Calculated properties

Crystal & Space group & Functional & Result \\
\hline
C$_7$H$_4$FeN$_2$O$_6$ & Pna2$_1$, #33 & r2SCAN+rVV10 & electron mass (along c) 13 m_e; electron mass (along b) 23 m_e \\
Mn$_5$FeO$_{12}$ & C2/m, #12 & r2SCAN+U+rVV10 & electron mass (at 17° from a) 1.3 m_e; electron mass (along b) 1.7 m_e; electron mass (at 17° from the normal to the ab plane) 2.0 m_e \\
Pb$_2$ScSbO$_6$ & C2/c, #15 & r2SCAN & electron mass (along [10−1]) 0.26 m_e; electron mass (along b) 0.47 m_e; electron mass (along [101]) 0.52 m_e \\
C$_{16}$H$_{18}$N$_2$O$_3$ & P2$_1$, #4 & r2SCAN+rVV10 & electron mass (along b) 1.9 m_e; electron mass (at 15° from the normal to the bc plane) 3.2 m_e; electron mass (at 15° from c) 5.3 m_e \\
BaPoTeO6 & P312 & r2SCAN & electron mass (in the ab plane) 1.1 m_e; electron mass (along c) 4.0 m_e \\
C7H7BO3 & Cc & r2SCAN+rVV10 & electron mass (at 5° from c) 4.2 m_e; electron mass (along b) 11 m_e; electron mass (at 5° from the normal to the bc plane) 15 m_e \\
CsAcSe$_2$ & R$\bar{3}$m, #166 & r2SCAN+rVV10 & electron mass (in the ab plane) 0.50 m_e; electron mass (along c) 0.58 m_e \\
K$_3$Np$_3$HfS$_8$ & R$\bar{3}$m, #166 & r2SCAN+rVV10 & electron mass (in the ab plane) 0.30 m_e; electron mass (along c) 1.6 m_e \\
KMg$_2$MoF$_8$ & C2/m, #12 & r2SCAN+U & electron mass (at 3° from the normal to the bc plane) 0.65 m_e; electron mass (across that direction) 0.57 m_e \\
C$_6$H$_4$BO$_2$Cl & C2/c, #15 & r2SCAN+rVV10 & electron mass (along b) 1.3 m_e; electron mass (at 21° from [101]) 1.6 m_e; electron mass (at 4° from [10−1]) 8.6 m_e \\
Ag(VO)$_2$(PO$_4$)$_2$ & P2$_1$/c, #14 & r2SCAN+U & electron mass (along c) 8.6 m_e; electron mass (along b) 20 m_e \\
K$_2$ReN$_3$ & Cmcm, #63 & r2SCAN & electron mass (along c) 0.18 m_e; electron mass (along b) 1.6 m_e; electron mass (along a) 29 m_e \\
Li2WF6 & P42/mnm & r2SCAN+U & electron mass (in the ab plane) 14 m_e \\
CaCrF$_4$ & I4/mcm, #140 & r2SCAN+U & electron mass (in the ab plane) 7.6 m_e; electron mass (along c) 2.4 m_e \\
Ag$_5$MgSbO$_6$ & P$\bar{3}$1c, #163 & r2SCAN & electron mass (in the ab plane) 0.44 m_e; electron mass (along c) 0.29 m_e \\
Pb$_2$ZnPuO$_8$ & C2/m, #12 & r2SCAN & electron mass (at 2° from the normal to the ab plane) 1.0 m_e; electron mass (at 2° from a) 11 m_e; electron mass (along b) 12 m_e \\
Ca5Ga2As6 & Pbam & r2SCAN & electron mass (along c) 0.21 m_e; electron mass (along b) 0.27 m_e; electron mass (along a) 1.4 m_e \\
Cs$_2$BiBr$_5$ & Pnma, #62 & r2SCAN+rVV10 & electron mass (along b) 0.87 m_e; electron mass (along c) 2.9 m_e; electron mass (along a) 46 m_e \\
Sr6YRh(BO3)6 & R-3 & r2SCAN & electron mass (in the ab plane) 7.8 m_e; electron mass (along c) 16 m_e \\
Pm$_6$ReO$_{12}$ & R$\bar{3}$, #148 & r2SCAN & electron mass (in the ab plane) 9.0 m_e; electron mass (along c) 6.2 m_e \\
Ba$_3$RhO$_6$ & C2/m, #12 & r2SCAN & electron mass (normal to the bc plane) 0.86 m_e; electron mass (along c) 1.6 m_e; electron mass (along b) 1.8 m_e \\
Eu$_2$SiO$_4$ & Pnma, #62 & r2SCAN & electron mass (along b) 0.41 m_e; electron mass (along c) 0.43 m_e; electron mass (along a) 0.59 m_e \\
YAg$_5$Te$_4$ & Immm, #71 & r2SCAN+rVV10 & electron mass (along a) 0.049 m_e; electron mass (along b) 0.13 m_e; electron mass (along c) 0.14 m_e \\
CsUBr$_6$ & R$\bar{3}$m, #166 & r2SCAN+U & electron mass (in the ab plane) 6.8 m_e; electron mass (along c) 3.4 m_e \\
ZrSnF6 & Cmme & r2SCAN+rVV10 & electron mass (along a) 0.95 m_e; electron mass (along b) 5.9 m_e; electron mass (along c) 48 m_e \\
LiDyZrS4 & Imma & r2SCAN & electron mass (along a) 0.33 m_e; electron mass (along b) 0.67 m_e; electron mass (along c) 1.1 m_e \\
Sr4WN4Cl2 & P21/m & r2SCAN & electron mass (along b) 0.49 m_e; electron mass (at 15° from [101]) 0.58 m_e; electron mass (along [10−1]) 0.64 m_e \\
C5H13N3O4S & P-1 & r2SCAN+rVV10 & electron mass (at 2° from a) 1.8 m_e; electron mass (at 14° from the normal to the ac plane) 18 m_e \\
Cs6PbS4 & P63mc & r2SCAN+rVV10 & electron mass (in the ab plane) 10 m_e; electron mass (along c) 1.2 m_e \\
Cs$_2$HgBr$_2$F$_2$ & I4/mmm, #139 & r2SCAN+rVV10 & electron mass (in the ab plane) 0.74 m_e; electron mass (along c) 0.31 m_e \\
KTP-type NaTiO(PO$_4$) & - & r2SCAN & electron mass (along c) 8.3 m_e; electron mass (along b) 13 m_e \\
Rb$_2$InBr$_5$ & I4mm, #107 & r2SCAN+rVV10 & electron mass (in the ab plane) 0.44 m_e; electron mass (along c) 0.69 m_e \\